DFT results

With EAM (force field), we obtain for the (001) surface of Fe2Co3Pt4 [C2/m] (22.5 Å film) a γ_surf of 2.6 J/m^2.

Calculations on Hf₃Pd₅(110) surface [P4/mmm, no. 123] (12.0 Å film) with WC (remark: doubtful: it includes the strain energy of another functional's geometry) yield a γ_surf of 1.8 J/m^2.

Calculations on CsHg₂GaTe₄(001) surface [I222, no. 23] (14.1 Å film) with DFT-r2SCAN yield a γ_surf of 0.1 J/m^2.

Calculations on ZnPbF₆(101̄0) surface [R3̄, no. 148] (7.6 Å film) with DFT (LDA) (remark: doubtful: it includes the strain energy of another functional's geometry) yield a γ_surf of 0.8 J/m^2.

Calculations on Sr₆Pt₂Au(112̄0) surface [P3̄1m, no. 162] (14.8 Å film) with DFT-PBEsol yield a γ_surf of 0.6 J/m^2.

Calculations on the (11-20) surface of VTa2NbC4 [R-3m] (6.2 Å film) with DFT-PBEsol yield a γ_surf of 3.5 J/m^2.

With PET-OMat-S (machine-learned potential), we obtain for the (001) surface of ferberite (FeWO4) [P2/c] (4.9 Å film) a γ_surf of 0.9 J/m^2.

With DFT-r2SCAN, we obtain for Ca₂Ag(100) surface [I4/mmm, no. 139] (5.5 Å film) a γ_surf of 0.8 J/m^2.

With r2SCAN+rVV10, we obtain for the (100) surface of MoIr2Co [I4/mmm] (7.6 Å film) (remark: doubtful: it includes the strain energy of another functional's geometry) a γ_surf of 3.6 J/m^2.

Calculations on TaNb₂Mo₅(100) surface [I4/mmm, no. 139] (4.5 Å film) with PET-MAD-S 1.6 (machine-learned potential) yield a γ_surf of 2.7 J/m^2.

Calculations on Au₄Ag₅In(100) surface [C2/m, no. 12] (7.2 Å film) with DFT-r2SCAN yield a γ_surf of 1.1 J/m^2.

Calculations on TaMnFeSn(110) surface [F4̄3m, no. 216] (12.9 Å film) with PET-OMat-S (machine-learned potential) yield a γ_surf of 1.8 J/m^2.

With r2SCAN+SOC, we obtain for LaVO₄(001) surface [I4₁/a, no. 88] (5.9 Å film) (remark: doubtful: it includes the strain energy of another functional's geometry) a γ_surf of 0.7 J/m^2.

Calculations on Sc₂Co₃Al(101̄0) surface [P6₃/mmc, no. 194] (8.7 Å film) with DFT-r2SCAN (remark: doubtful: the reference from which the result counts may be unsound) yield a γ_surf of 1.8 J/m^2.

Calculations on ZrIr₄Sn₆(001) surface [I4̄2m, no. 121] (14.4 Å film) with SOGGA (remark: doubtful: it includes the strain energy of another functional's geometry) yield a γ_surf of 1.3 J/m^2.

With DFT-r2SCAN, we obtain for Rh₂Zn(001) surface [I4/mmm, no. 139] (5.5 Å film) a γ_surf of 2.8 J/m^2.

Calculations on MgScGa(001) surface [Pnma, no. 62] (8.3 Å film) with PET-OMAD-S (machine-learned potential) yield a γ_surf of 1.3 J/m^2.

Calculations on FrLuSe₂(112̄0) surface [R3̄m, no. 166] (6.2 Å film) with DFT-r2SCAN yield a γ_surf of 0.5 J/m^2.

Calculations on the (110) surface of VPd [Pnma] (9.8 Å film) with DFT-r2SCAN (remark: doubtful: the cells may be in different spin or electronic states, so their differences needn't come from the stated change) yield a γ_surf of 1.6 J/m^2.

With MACE-MPA-0 (machine-learned potential), we obtain for RuNi₂Cu(110) surface [P4/mmm, no. 123] (3.6 Å film) a γ_surf of 2.0 J/m^2.

Calculations on Pt₃B₂(101̄0) surface [R3̄c, no. 167] (5.1 Å film) with DFT-PBEsol yield a γ_surf of 1.6 J/m^2.

Calculations on Ta₂WGe₃Si₃(001) surface [C2, no. 5] (6.6 Å film) with r2SCAN+D3(BJ) yield a γ_surf of 2.4 J/m^2.

With HSE12s, we obtain for V₄GeSiN₂(112̄0) surface [P6̄m2, no. 187] (5.9 Å film) (remark: doubtful: it includes the strain energy of another functional's geometry) a γ_surf of 1.9 J/m^2.

Calculations on the (110) surface of Mo3Cr4 [I4/mmm] (8.4 Å film) with HISS (remark: doubtful: it includes the strain energy of another functional's geometry) yield a γ_surf of 3.6 J/m^2.